Simulation summary

- Mg₂Zn₄S₅Se (Cm, #8): HSE06 hybrid DFT calculated largest gap near EF 3.279 eV, calculated E_LUMO − E_HOMO 3.279 eV
- TiV₂MoO₁₀ (P4, #75), Fᵢ⁰, supercell of 28 atoms: HSE06 hybrid DFT calculated largest gap near EF 1.658 eV, calculated E_LUMO − E_HOMO 1.042 eV, total magnetic moment per cell 0.999 μB, largest atomic spin magnetic moment 0.723 μB